DFT results

amorphous InGaZnO4, O atom (bonded to 1 Ga and 2 Zn; to 2 In and 1 Zn without the defect; 1.78 Å from the defect) at interstitial H (charge -1; as a hydroxyl; nearest metals Zn at 2.2 Å, Ga at 2.4 Å, Ga at 2.6 Å, In at 2.7 Å and Ga at 3.1 Å) by LAK on r2SCAN geometries (remark: such values missed their lab check; a learned potential made the glass; the structure isn't a minimum in HSE06; metals trap two of the electrons, and in HSE06 such forms are almost never as stable as charge +1; includes a lasting rearrangement of the glass; the sign means little, as η is near 1) => oxygen-17 quadrupolar coupling C_Q -2.84 MHz